When Bi2MgO6 (P42/mnm) is calculated with DFT (r2SCAN), the lattice thermal conductivity along the a axis at 300 K from the Boltzmann transport equation with r2SCAN is 13.26 W/(m·K), the lattice thermal cond. κ$_{latt}$ ∥ b (T = 300 K, r2SCAN, Boltzmann eq.) is 13.26 W/(m·K), the κ$_{L}$ along c at 300 K (r2SCAN-BTE) is 13.79 W/(m·K), the Λ at κ$_{cum}$/κ$_{L}$ = 0.5 (r2SCAN phonon BTE, 300 K) is 73.9 nm, the r2SCAN-BTE orientationally averaged lattice thermal conductivity at 300 K in the isotopically pure limit is 13.48 W/(m·K) and the 4-phonon to total scattering rate ratio for heat-carrying modes (phonon BTE, r2SCAN, 300 K) is 4.9 %.

When LaInO (P4/nmm) is calculated with DFT (r2SCAN), the density ρ is 6.25 g/cm³, the E$_{compound}$ − E$_{competing}$ phases is 29 meV/atom, the cohesive energy E$_{c}$ is 5.34 eV/atom and the DOS at the Fermi level is 0.48 per eV per atom.